Computed values

PBE+D3+U run on Zn3O2S (space group Imm2), (100) surface plane, 6.9 Å thin film finished: IP = 6.23 eV
DFT-r2SCAN run on TaMoCN (space group P-6m2), (11-20) surface plane, 5.4 Å thin film finished: mean density of states in a window of roughly ±0.2 eV centred on EF = 0.269 states/eV per atom
MACE-MPA-0 (machine-learned potential) run on GeSi9 (space group R3m), substitutional Ga impurity at the Si site (site 5 of 9), site fraction 1/36 finished: substitution energy E_sub = 0.33 eV
PBE0@PBE run on 3R-indium monoselenide, 2D form, 1 ML finished: calculated Eg (direct) = 3.058 eV [experimental value: bulk InSe (rhombohedral, R3m): smallest direct gap 1.35 eV]
DFT-PBE run on HfZrO4 (HZO) (space group P2_1), (100) surface plane, 10.2 Å thin film finished: average nearest-neighbor distance = 2.045 Å, film thickness (nucleus to nucleus) = 9.383 Å, min. internuclear distance = 1.947 Å
rigid-ion Morse (force field) run on ZrTiO4 (zirconium titanate) (space group I4_1/a), (001) surface plane, 10.4 Å thin film finished: surface formation energy = 1.08 J m-2
DFT-PBEsol run on Sn4GeS3Te2 (space group R3m) (remark: without LO-TO splitting) finished: highest phonon wavenumber at q = 0 (without LO–TO splitting) = 220 1/cm
DFT-PBE run on CuZr (space group R-3m) finished: mean density of states in a window of roughly ±0.4 eV centred on EF = 1.108 states/eV per atom
PBE+D3(BJ) run on PbSiN2 (space group P3m1), 2D form, 3L (remark: doubtful) finished: workfunction = 5.86 eV
PBE+D3(BJ) run on ZrTiN2I2 (space group Pmm2), 2D form, 1 ML finished: cleavage energy Ecl = 0.30 J m-2
DFT-PBEsol run on TaAsP (space group C2/m), (100) surface plane, 15.9 Å thin film finished: average nearest-neighbor distance = 2.540 Å, film thickness (nucleus to nucleus) = 14.17 Å, min. internuclear distance = 2.410 Å
DFT-PBE run on B2 HfCo (space group Pm-3m), (110) surface, 13.4 Å film finished: workfunction = 3.98 eV
DFT-PBE run on Hf3InN4 (space group Pm-3m), neutral antisite Hf on the In sublattice, 32-atom supercell finished: average displacement of first-nearest-neighbor atoms away from the defect site = -0.022 Å, max. displacement of host atoms = 0.054 Å
PET-OMat-S (machine-learned potential) run on Li2Zn2PAs (space group R3m), (11-20) surface plane, 8.3 Å thin film finished: surface formation energy = 0.49 J m-2
DFT-PBEsol run on In4AlN5 (space group C2/m) finished: mean atomic volume = 11.7 Å3/atom
PBEsol+D3 run on TlBi (space group F-43m), (110) surface plane, 14.5 Å thin film finished: workfunction = 4.06 eV